DFT results

- Mg2Sn3Se6S2 (P213), interstitial Cu: r²SCAN+rVV10 volume that one added Cu atom takes up 5.7 Å³, change of the cell's net moment with one Cu atom added 0.00 μB
- tetragonal Hg2GeTe3Se (P-4), point defect Cu_i: r2SCAN (remark: in a cell of 28 atoms) volume that one added Cu atom takes up 18.6 Å³
- monoclinic MoWO6 (P2_1), point defect Cu_i: r2SCAN volume that one added Cu atom takes up -10.5 Å³, change of the cell's net moment with one Cu atom added 0.00 μB
- tetragonal Zr2InLiS6 (I4_1/amd), point defect Cu_i: r²SCAN+rVV10 volume that one added Cu atom takes up -3.8 Å³, change of the cell's net moment with one Cu atom added 0.00 μB
- tetragonal VNb9O25 (I-4), point defect Cu_i: r2SCAN volume that one added Cu atom takes up 8.7 Å³, change of the cell's net moment with one Cu atom added 0.00 μB
- triclinic CrIn28Mg3N32 (P1), point defect Cu_i: r2SCAN volume that one added Cu atom takes up 13.5 Å³, change of the cell's net moment with one Cu atom added 0.83 μB
- hexagonal cadmium selenide, point defect Cu_i: r²SCAN+rVV10 volume that one added Cu atom takes up 16.3 Å³, change of the cell's net moment with one Cu atom added 0.00 μB
- rhombohedral Ge5O25As6 (R-3), point defect Cu_i: r2SCAN volume that one added Cu atom takes up 11.7 Å³, change of the cell's net moment with one Cu atom added 0.00 μB
- trigonal Cd19Te15Se4 (P3), point defect Cu_i: r²SCAN+rVV10 volume that one added Cu atom takes up 27.0 Å³, change of the cell's net moment with one Cu atom added 0.00 μB
- Tl2Ge2O7 (C2/m), interstitial Cu: r2SCAN volume that one added Cu atom takes up 14.1 Å³, change of the cell's net moment with one Cu atom added 0.00 μB
- niningerite (magnesium sulfide), point defect Cu_i: r2SCAN volume that one added Cu atom takes up 19.0 Å³, change of the cell's net moment with one Cu atom added 0.00 μB
- In18WN20 (Pmn21), interstitial Cu: r2SCAN volume that one added Cu atom takes up -0.1 Å³, change of the cell's net moment with one Cu atom added 0.00 μB
- trigonal VIn2KN4 (P3_121), point defect Cu_i: r2SCAN volume that one added Cu atom takes up 15.0 Å³, change of the cell's net moment with one Cu atom added 0.90 μB
- tetragonal Hg2GeTe4 (I-4), point defect Cu_i: r²SCAN+rVV10 volume that one added Cu atom takes up 19.6 Å³, change of the cell's net moment with one Cu atom added 0.00 μB